Simulation summary

Gd8CrTe13Cl (space group Cmc21, #36) by r2SCAN+rVV10 -> average Bader volume of Gd 18.5 Å³, average Bader volume of Cr 12.2 Å³, average Bader volume of Te 37.0 Å³, average Bader volume of Cl 23.4 Å³
CsNa3P4O12·4H2O (space group Imm2) by r²SCAN -> average Bader volume of Cs 37.4 Å³, average Bader volume of Na 8.4 Å³, average Bader volume of H 2.1 Å³, average Bader volume of P 3.0 Å³, average Bader volume of O 18.1 Å³
Zr4Ta2In3N3 (space group C2/c, #15) by r²SCAN -> average Bader volume of Zr 14.2 Å³, average Bader volume of Ta 16.9 Å³, average Bader volume of In 24.5 Å³, average Bader volume of N 11.5 Å³
Mg6Rh2Ir (space group P-3m1) by r²SCAN -> average Bader volume of Mg 6.3 Å³, average Bader volume of Rh 39.8 Å³, average Bader volume of Ir 31.4 Å³
PuOs2 (space group P63/mmc, #194) by r²SCAN -> average Bader volume of Pu 17.9 Å³, average Bader volume of Os 18.0 Å³
TbMnGe (space group Pnma, #62) by r²SCAN -> average Bader volume of Tb 18.1 Å³, average Bader volume of Mn 16.5 Å³, average Bader volume of Ge 25.7 Å³
C4H7LiO2 (space group P21/c, #14) by r2SCAN+rVV10 -> average Bader volume of Li 3.0 Å³, average Bader volume of H 7.3 Å³, average Bader volume of C 8.0 Å³, average Bader volume of O 16.7 Å³
TiNb3Fe8 (space group R3m) by r²SCAN -> average Bader volume of Ti 10.6 Å³, average Bader volume of Nb 15.2 Å³, average Bader volume of Fe 13.3 Å³
SrCa4Cu2N4 (space group P4/ncc, #130) by r²SCAN -> average Bader volume of Sr 21.3 Å³, average Bader volume of Ca 14.1 Å³, average Bader volume of Cu 23.1 Å³, average Bader volume of N 19.7 Å³
C12H6MnN2O4 (space group C2/c) by r2SCAN+rVV10 -> average Bader volume of Mn 10.4 Å³, average Bader volume of C 9.2 Å³, average Bader volume of O 16.2 Å³, average Bader volume of N 13.2 Å³, average Bader volume of H 6.1 Å³
In8IrO8 (space group Fm-3m) by r²SCAN -> average Bader volume of In 16.5 Å³, average Bader volume of Ir 27.7 Å³, average Bader volume of O 13.8 Å³
V5CoIr4 (space group P4/mmm, #123) by r²SCAN -> average Bader volume of V 9.3 Å³, average Bader volume of Co 13.6 Å³, average Bader volume of Ir 18.4 Å³
Mg2Ni5ZnB2 (space group P4/mbm, #127) by r²SCAN -> average Bader volume of Mg 5.1 Å³, average Bader volume of Ni 13.6 Å³, average Bader volume of Zn 12.9 Å³, average Bader volume of B 8.7 Å³
Li2Cu2HfS4 (space group C2/m, #12) by r²SCAN -> average Bader volume of Li 3.9 Å³, average Bader volume of Cu 12.6 Å³, average Bader volume of Hf 12.1 Å³, average Bader volume of S 26.8 Å³
Ba2In2Sn2As (space group C2/m, #12) by r²SCAN -> average Bader volume of Ba 29.3 Å³, average Bader volume of In 30.4 Å³, average Bader volume of Sn 38.3 Å³, average Bader volume of As 34.6 Å³
elemental phosphorus (P) (space group P2/m, #10) by r2SCAN+rVV10 -> average Bader volume of P 20.2 Å³
Ni6GaSn (space group P4/mmm, #123) by r²SCAN -> average Bader volume of Ni 11.5 Å³, average Bader volume of Ga 11.1 Å³, average Bader volume of Sn 14.6 Å³
Mg5Au2Ge (space group Pbam) by r²SCAN -> average Bader volume of Mg 6.7 Å³, average Bader volume of Au 40.5 Å³, average Bader volume of Ge 40.0 Å³
FePd5Se (space group P4/mmm, #123) by r²SCAN -> average Bader volume of Fe 10.9 Å³, average Bader volume of Pd 16.4 Å³, average Bader volume of Se 17.0 Å³
BaYS2F (space group P4/mmm, #123) by r2SCAN+rVV10 -> average Bader volume of Ba 28.4 Å³, average Bader volume of Y 13.1 Å³, average Bader volume of S 32.8 Å³, average Bader volume of F 15.7 Å³
Mg3Rh2Pd (space group P4/mmm, #123) by r²SCAN -> average Bader volume of Mg 5.2 Å³, average Bader volume of Rh 24.9 Å³, average Bader volume of Pd 24.6 Å³
Zr4In2N (space group I41/amd, #141) by r²SCAN -> average Bader volume of Zr 17.2 Å³, average Bader volume of In 28.0 Å³, average Bader volume of N 12.1 Å³
LaPdPtSb2 (space group P4/nmm, #129) by r²SCAN -> average Bader volume of La 23.3 Å³, average Bader volume of Pd 21.1 Å³, average Bader volume of Pt 24.9 Å³, average Bader volume of Sb 22.9 Å³
Nb4MoRu3 (space group Pmmm, #47) by r²SCAN -> average Bader volume of Nb 13.6 Å³, average Bader volume of Mo 17.2 Å³, average Bader volume of Ru 18.7 Å³
GdIrIn (space group P-62m) by r²SCAN -> average Bader volume of Gd 17.3 Å³, average Bader volume of Ir 27.2 Å³, average Bader volume of In 20.1 Å³
Pd8Sb2As (space group C2/m, #12) by r²SCAN -> average Bader volume of Pd 16.6 Å³, average Bader volume of Sb 17.2 Å³, average Bader volume of As 14.3 Å³
SrPtAg (space group P21/c, #14) by r²SCAN -> average Bader volume of Sr 19.0 Å³, average Bader volume of Pt 27.7 Å³, average Bader volume of Ag 24.2 Å³
C18H16O5 (space group P-1, #2) by r2SCAN+rVV10 -> average Bader volume of C 9.7 Å³, average Bader volume of H 6.2 Å³, average Bader volume of O 14.7 Å³
Rh4CuGa5 (space group P4/mmm, #123) by r²SCAN -> average Bader volume of Rh 16.3 Å³, average Bader volume of Cu 12.4 Å³, average Bader volume of Ga 11.4 Å³
BaPd3O4 (space group Pm-3n, #223) by r²SCAN -> average Bader volume of Ba 18.3 Å³, average Bader volume of Pd 15.5 Å³, average Bader volume of O 10.4 Å³
RaZn2As2 (space group I4/mmm, #139) by r²SCAN -> average Bader volume of Ra 30.8 Å³, average Bader volume of Zn 14.7 Å³, average Bader volume of As 29.8 Å³
HgPdF4 (space group P21/c) by r²SCAN -> average Bader volume of Hg 17.8 Å³, average Bader volume of Pd 14.7 Å³, average Bader volume of F 12.8 Å³